| crystal | space group | method | reflectance (λ = 450 nm) [%] | reflectance (λ = 550 nm) [%] | reflectance (λ = 633 nm) [%] | reflectance (λ = 650 nm) [%] |
|---|---|---|---|---|---|---|
| tetragonal Ho5In3 | I4/mcm | r2SCAN | 43 | 51 | 49 | 50 |
| monoclinic Nb2NiGe2 | C2/m | r2SCAN | 49 | 51 | 54 | 53 |
| SrLa2AlO | P4/mmm | r²SCAN+rVV10 | 52 | 55 | 59 | 59 |
| orthorhombic BaYAuSi3 | Fmmm | r2SCAN | 44 | 47 | 47 | 46 |
| orthorhombic Ru5Rh3 | Pmm2 | r2SCAN | 72 | 72 | 72 | 72 |
| tetragonal Cu4Au5Ge | P4/mmm | r2SCAN | 58 | 67 | 73 | 74 |
| tetragonal LaPd4Bi4 | I4/m | r²SCAN+rVV10 | 49 | 50 | 53 | 53 |
| Pd12CuZn3 | P4/mmm | r2SCAN | 61 | 63 | 65 | 66 |
| Co6RhPt | P-6m2 | r2SCAN | 70 | 70 | 70 | 69 |
| orthorhombic La4GaSnO | Cmcm | r2SCAN | 48 | 47 | 49 | 49 |
| hexagonal HfIr3B4 | P63/m | r2SCAN | 45 | 46 | 47 | 46 |
| CaZnGa | P63/mmc | r2SCAN | 48 | 63 | 71 | 71 |
| tetragonal Sc2Mg2PtAuZn2 | P-4m2 | r2SCAN | 34 | 44 | 59 | 63 |
| orthorhombic Sr6MgZn5 | Cmmm | r2SCAN | 61 | 60 | 58 | 58 |
| cubic Ni2TiAl | Fm-3m | r2SCAN | 44 | 51 | 43 | 43 |
| orthorhombic Sr2AlGe3 | Fmmm | r2SCAN | 46 | 41 | 42 | 43 |
| V2Zn | Fmmm | r2SCAN | 52 | 52 | 53 | 53 |
| tetragonal NiRh4Pd | P4/mmm | r2SCAN | 74 | 77 | 78 | 79 |
| monoclinic Ba3Sn4Ge2 | C2/m | r2SCAN | 50 | 48 | 47 | 47 |
| rhombohedral Hf3C2 | R-3m | r2SCAN | 43 | 42 | 42 | 42 |
| hexagonal Lu2In | P63/mmc | r2SCAN | 45 | 49 | 62 | 62 |
| Ba2Zn15Ga2 | R-3m | r2SCAN | 75 | 72 | 73 | 72 |
| tetragonal Ba2Au7As | P-4m2 | r2SCAN | 53 | 55 | 57 | 57 |
| orthorhombic PtAu2Zn6 | Fmmm | r2SCAN | 53 | 68 | 72 | 72 |
| YTi2Ga4 | I4/mmm | r2SCAN | 48 | 49 | 52 | 53 |
| B2 MgRh | - | r2SCAN | 50 | 53 | 55 | 56 |
| tetragonal Pd2AsO6 | P42/mnm | r2SCAN | 30 | 28 | 24 | 27 |
| hexagonal CaLa2Mg6 | P6/mmm | r2SCAN | 62 | 74 | 71 | 69 |
| monoclinic PdAgZn3 | P21/m | r2SCAN | 54 | 77 | 78 | 78 |
| orthorhombic SrCu5P3 | Cmcm | r2SCAN | 41 | 36 | 33 | 33 |
| monoclinic Y2IrSn2 | C2/m | r2SCAN | 44 | 46 | 45 | 46 |
| tetragonal Ni5GeSe2 | I4/mmm | r²SCAN+rVV10 | 59 | 63 | 63 | 63 |